Simulation summary

PBE+D3(BJ) gives HfNbSe$_{4}$ (P2/m) a mean distance from the Nb site to its 6 nearest neighbours of 2.613 Å.
DFT-PBE gives Ta3Nb2C5 (C2/m) a mean distance from the Nb site to its 6 nearest neighbours of 2.247 Å.
PBE+D3(BJ) predicts that Nb$_{3}$MoS$_{5}$Se$_{3}$ (Pm) has a mean distance from the Nb site to its 6 nearest neighbours of 2.493 Å.
PBE+D3(BJ) predicts that WNbS$_{3}$Se (Pm) has a mean distance from the Nb site to its 6 nearest neighbours of 2.483 Å.
DFT-PBEsol predicts that Ti$_{2}$NbMoS$_{8}$ (C2/m) has a mean distance from the Nb site to its 6 nearest neighbours of 2.444 Å.
DFT-PBEsol predicts that SBN50 (P2/m) has a mean distance from the Nb site to its 6 nearest neighbours of 1.980 Å.
DFT-PBEsol predicts that Nb$_{3}$CrN$_{4}$ (C2/m) (remark: not the ground state) has a mean distance from the Nb site to its 6 nearest neighbours of 2.190 Å.
DFT-PBE gives Sr$_{2}$ZrNbO$_{6}$ (C2/m) a mean distance from the Nb site to its 6 nearest neighbours of 2.032 Å.
DFT-PBEsol predicts that Nb$_{2}$S$_{5}$ (C2/m) has a mean distance from the Nb site to its 6 nearest neighbours of 2.450 Å.
DFT-PBEsol predicts that Sr$_{2}$NbRuO$_{6}$ (C2/m) has a mean distance from the Nb site to its 6 nearest neighbours of 1.977 Å.
DFT-PBE predicts that NbZrTi2O8 (Imm2) (remark: doubtful) has a mean distance from the Nb site to its 6 nearest neighbours of 2.013 Å.
DFT-PBEsol gives Li$_{4}$YNbO$_{6}$ (C2) a mean distance from the Nb site to its 6 nearest neighbours of 1.997 Å.